DFT (PBEsol) gives the band of the antisymmetric Si-C stretch of CH3 bonded to Si (mixed with the skeletal bend at Si bonded to two C and two O; rock of CH3 bonded to Si; one mode per cell) at the reacting site after the step O-H* + SiMe3(OEt) → O-SiMe2(OEt)* + CH4 on amorphous SiO<sub>2</sub> with 4.1 OH/nm² (computational cell 1.5 nm² in area) (remark: not checked against measurements; one small patch, and a learned potential made the glass; the product may have lower forms) an out-of-plane IR intensity per cell of 0.5 km/mol.